Calculated properties

Task: estimate the r²SCAN shifted to the HSE06 gap result for CaZr4N6 in Cmcm.
Answer: refractive index along the a axis at 589 nm 3.43, b-axis refractive index at 589 nm 3.34 and refractive index at 589 nm for light polarized along c 3.01

Q: What does r²SCAN+rVV10 shifted to the HSE06 gap give for RbMnBi in P4/nmm?
A: The refractive index at 589 nm (E ⊥ c) is 4.00 and the refractive index at 589 nm for light polarized along c is 3.51.

Task: estimate the r²SCAN shifted to the HSE06 gap result for TlSeO4 in R-3.
Answer: refractive index at 589 nm (E ⊥ c) 1.92 and refractive index at 589 nm for light polarized along c 1.95

Q: What does r²SCAN+U shifted to the HSE06 gap give for Mg2Fe7O12 in C2/c?
A: The real part of the refractive index at 589 nm with the electric field 48° off the a axis is 1.87, the refractive index n for 589 nm light polarised at 29° to the c axis is 2.36 and the b-axis refractive index at 589 nm is 2.37.

Task: estimate the r²SCAN+U shifted to the HSE06 gap result for Rb2UI4Cl2 in C2/m.
Answer: refractive index n for 589 nm light polarised at 48° to the c axis 1.87, real part of the refractive index at 589 nm with the electric field 39° off the a axis 1.97 and b-axis refractive index at 589 nm 2.00

Q: What does r²SCAN shifted to the HSE06 gap + spin-orbit coupling give for AgBiCl4 in C2/c?
A: The refractive index (589 nm, nearly ⊥ ab plane) is 2.14, the real part of the refractive index at 589 nm with the electric field 9° off the a axis is 2.21 and the b-axis refractive index at 589 nm is 2.28.

Q: What does r²SCAN shifted to the HSE06 gap give for K3Sc2NpS6 in C2/m?
A: The n(589 nm, E ⊥ ab) is 2.25, the b-axis refractive index at 589 nm is 2.64 and the refractive index along the a axis at 589 nm is 3.02.

Task: estimate the r²SCAN shifted to the HSE06 gap result for RbK2YbV2O8 in P-3m1.
Answer: refractive index at 589 nm (E ⊥ c) 1.72 and refractive index at 589 nm for light polarized along c 1.76